First-principles data

With DFT-LDA, we obtain for a sheet of MnBr2 (P63mc) (2 layers) a conduction band minimum below the vacuum level of 4.92 eV. Calculations on a neutral Sn-on-Ge antisite in a sheet of Ge2SnF8 (33-atom cell) with vdW-DF2 (remark: doubtful) yield a conduction band minimum below the vacuum level of 3.73 eV. Calculations on Ni2PtF8(0 0 1) surface (C2/m) (8.3 Å film) with r2SCAN+rVV10 (remark: not the ground state) yield a conduction band minimum below the vacuum level of 5.53 eV. Calculations on a 2D slab of Zr3Se4Te2 with TASK yield a conduction band minimum below the vacuum level of 4.67 eV. With HSE06 hybrid DFT, we obtain for InBiTe2(11-20) surface (R3m) (8.8 Å film) a conduction band minimum below the vacuum level of 3.51 eV. With DFT (PBEsol), we obtain for Si2GeSn(1 0 0) surface (Ama2) (10.0 Å film, hydrogen-capped) a conduction band minimum below the vacuum level of 3.77 eV. Calculations on the (010) surface of BiSO3F (P21/m) (7.1 Å film) with DFT (PBEsol) yield a conduction band minimum below the vacuum level of 3.23 eV. With HSE06 hybrid DFT, we obtain for Al4P3As(11-20) surface (P3m1) (7.8 Å film) a conduction band minimum below the vacuum level of 3.66 eV. With HSE06 hybrid DFT, we obtain for a 2D slab of Ge2S3Se a conduction band minimum below the vacuum level of 5.55 eV. Calculations on a sheet of Pt3TeS5 (Cm) (1 layer) with HSE06+D3(BJ) (remark: doubtful) yield a conduction band minimum below the vacuum level of 4.01 eV. With r2SCAN meta-GGA, we obtain for Cd2HgZn2Se5(11-20) surface (R3m) (4.2 Å film) a conduction band minimum below the vacuum level of 3.77 eV. Calculations on a sheet of HgPH3 (P21/m) (1 layer) with HISS+SOC yield a conduction band minimum below the vacuum level of 2.92 eV. Calculations on a 2D slab of Sn3S2Se4 (C2/m) (2 layers) with DFT-LDA yield a conduction band minimum below the vacuum level of 5.56 eV. With r2SCAN meta-GGA, we obtain for Si3Ge2Sn(0 1 0) surface (Cm) (6.0 Å film, hydrogen-capped) a conduction band minimum below the vacuum level of 3.24 eV. Calculations on LaZnSi(1 0 0) surface (I-4m2) (4.2 Å film) with DFT (PBEsol) yield a conduction band minimum below the vacuum level of 2.90 eV. With vdW-DF3-opt1, we obtain for Al2AsSb(11-20) surface (P3m1) (6.3 Å film) a conduction band minimum below the vacuum level of 4.60 eV.